Computed values

1. Sr4Y2(Se2)(P2Se6)Se4 (space group P21, monoclinic): r²SCAN formation energy from the elements -1.55 eV per atom
2. CsSc3In3(NO2)F20 (space group P-1): r²SCAN formation energy from the elements -3.10 eV per atom
3. Fe3Cu5 (space group C2/m, monoclinic): r²SCAN formation energy from the elements 0.02 eV per atom
4. Ni3SnO5 (space group P21/m, monoclinic): r2SCAN+U+rVV10 formation energy from the elements -1.44 eV per atom
5. ScTiCoPd5 (space group P4/mmm, tetragonal): r²SCAN formation energy from the elements -0.67 eV per atom
6. IrTe2 (space group P-3m1): r2SCAN+rVV10 formation energy from the elements -0.30 eV per atom
7. AlVBO4 (space group Imma): r²SCAN formation energy from the elements -2.54 eV per atom
8. FeRhAl2 (space group I4/mmm, tetragonal): r²SCAN formation energy from the elements -0.68 eV per atom
9. CaFeZnAs2 (space group P4/nmm, tetragonal): r²SCAN formation energy from the elements -0.62 eV per atom
10. ScSn2Bi3 (space group P3m1): r2SCAN+rVV10 formation energy from the elements -0.25 eV per atom
11. LuMnC2 (space group P63/mmc, hexagonal): PBEsol formation energy from the elements -0.30 eV per atom
12. Mo3PN4 (space group R3m, rhombohedral): r2SCAN+rVV10 formation energy from the elements -0.62 eV per atom
13. LiCu3MnTeO6 (space group C2): r2SCAN+U formation energy from the elements -1.31 eV per atom
14. U2Ir3Ga (space group Pbcm, orthorhombic): r²SCAN formation energy from the elements -0.75 eV per atom
15. K2Sr3Si8 (space group P1, triclinic), non-spin-polarized: r²SCAN formation energy from the elements -0.24 eV per atom
16. ZnGa2As2 (space group P63/mmc): r2SCAN+rVV10 formation energy from the elements -0.04 eV per atom
17. Zr2SnO5 (space group Pnma, orthorhombic): r2SCAN+rVV10 formation energy from the elements -3.15 eV per atom
18. LaCr3 (space group I4/mmm, tetragonal): r²SCAN formation energy from the elements 0.09 eV per atom
19. AuCd (space group P213): r²SCAN formation energy from the elements -0.18 eV per atom; vs measured: AuCd (phase not stated): formation enthalpy = -9.28 kcal/mol, or -0.201 eV/atom (298.15 K)
20. Cs4Pt(N3)2 (space group I-42d, tetragonal): r2SCAN+rVV10 formation energy from the elements -0.20 eV per atom
21. Ge5C2F2 (space group P-1): r2SCAN+rVV10 formation energy from the elements -0.67 eV per atom
22. CaFeO3 (space group P63/mmc, hexagonal): r2SCAN+U formation energy from the elements -2.13 eV per atom
23. Pt3P4 (space group Pc, monoclinic): r2SCAN+rVV10 formation energy from the elements -0.65 eV per atom
24. VSiF7 (space group P21/m, monoclinic): r2SCAN+U+rVV10 formation energy from the elements -3.24 eV per atom